Calculations on an orthorhombic WMoGe2Si2(010) slab (Amm2, no. 38) (thickness t = 9.2 Å) with PET-MAD-S 1.6 (machine-learned potential) yield a surface energy of 1.8 J/m².
With HSE06, we obtain for a slab model of the (110) surface of HfAgCuIn (around 14 angstroms thick, outermost silver swapped out for gold) a work function of 4.5 eV.
With PBEsol, we obtain for Ti6Co2NiPd3 (Cmmm) an elastic Debye temperature of 349.7 K.
Calculations on a neutral V(Nb) center in tetragonal Ti2NbRh3 (P4/mmm, no. 123) (calculated in a cell of 24 atoms) with r2SCAN yield a density of states within about 0.4 eV of the Fermi level of 0.836 states/eV per atom.
With r2SCAN, we obtain for cubic Na3NbSe4 (I-43m, no. 217) a hole mass (harmonic mean over directions) of 0.678 m_e.
With PBEsol, we obtain for monoclinic Co2Ag3Al3 (Cm, no. 8) a lowest optical phonon at the zone centre (negative if imaginary) of 34.08 cm⁻¹.
Calculations on a Na(Si) center in Mn5Si3-type Ti5Si3 (on 1 of 12 sublattice sites) with PBEsol yield a substitution energy of 5.8 eV.
With r2SCAN+SOC, we obtain for a neutral V(Pt) center (next to 2 Pt, 8 Si and 4 W) in tetragonal TiWPt2Si4 (P4/mmm, no. 123) (calculated in a cell of 32 atoms) a density of states within about 0.4 eV of the Fermi level of 0.477 states/eV per atom.
Calculations on rhombohedral Sr3CaIrO6 (R-3c, no. 167) with HSE06 yield a largest spin moment on one atom of 0.701 μB.
Calculations on monoclinic GaAl5As4Sb2 (P2, no. 3) with r2SCAN yield a lattice constant a of 5.847 Å, a lattice constant b of 5.848 Å and a lattice constant c of 9.214 Å.
Calculations on a neutral V(Mg) center (2-fold site) in tetragonal Mg7Au2In (I4/mmm, no. 139) (50-atom cell, μ_i = μ_i(pure element)) with HSE06 (remark: doubtful: it includes the strain energy of another functional's geometry) yield a formation energy of 1.1 eV.
With LDA, we obtain for a tetragonal GeSc2Te4(100) slab (I-4m2, no. 119) (thickness t = 8.8 Å) an electron affinity of 4.5 eV.
Calculations on K substituting for Ba (14-fold site) in Ba5P4 (Cmce) (1 in 20) with r2SCAN yield a lattice constant a of 16.62 Å, a lattice constant b of 8.368 Å, a lattice constant c of 8.450 Å, a mean distance from the doped site to its 14 nearest neighbours of 3.737 Å and a change in volume per atom of -0.742 %.
With r2SCAN, we obtain for a cubic AuSnBi(110) slab (F-43m, no. 216) (thickness t = 12.1 Å) a mean distance to the nearest neighbour of 2.877 Å, a distance between the film's outermost nuclei of 10.00 Å and a shortest distance between two atoms of 2.768 Å.
Calculations on the (100) surface of CaZrV2O8 (I-4m2) (10.5 Å film) with r2SCAN yield a theoretical band gap of 2.8 eV.
With optB86b-vdW, we obtain for Ga substituting for Hg in Cd2HgS2Se (Cmc21) (1 in 6) a theoretical widest gap near the Fermi level of 0.351 eV and a theoretical gap between filled and empty levels of 0.000 eV.
Calculations on an orthorhombic CdHgOSe(100) slab (Pca21, no. 29) (thickness t = 10.0 Å) with r2SCAN+rVV10 yield an electron affinity of 5.0 eV.
With r2SCAN, we obtain for tetragonal CaMg4Au2 (P42/mnm, no. 136) a lattice constant a of 8.293 Å, a lattice constant c of 4.462 Å, a density of 5.749 g/cm³, a mean distance to the nearest neighbour of 2.823 Å and a shortest distance between two atoms of 2.753 Å.
With r2SCAN, we obtain for a neutral N vacancy (next to 4 Hf and 2 Sc) in ScHf3N4 (Pm-3m) (32-atom cell, from the pure elements) (remark: doubtful) a formation energy of 4.2 eV.
Calculations on a neutral Ca(Sr) center in tetragonal SrCaIr2Si2 (P4mm, no. 99) (calculated in a cell of 24 atoms) with vdW-DF-cx yield a density of states within about 0.4 eV of the Fermi level of 0.472 states/eV per atom.
Calculations on a tetragonal Co4Zn(110) slab (I4/m, no. 87) (thickness t = 3.9 Å) with PBEsol yield a work function of 4.5 eV.
With HSE06, we obtain for a Nb(Zr) center (8-fold site) in hexagonal Zr5Si3N (P63/mcm, no. 193) (on 1 of 20 sublattice sites) a density of states within about 0.4 eV of the Fermi level of 0.295 states/eV per atom.
Calculations on the (11-20) surface of Sn3Ge4C (P3m1) (6.1 Å film) with r2SCAN+rVV10 yield a work function of 4.4 eV.
Calculations on a cubic Cs2KIrF6(110) slab (Fm-3m, no. 225) (thickness t = 9.6 Å) with optPBE-vdW (remark: doubtful: it includes the strain energy of another functional's geometry) yield a surface energy of 0.5 J/m².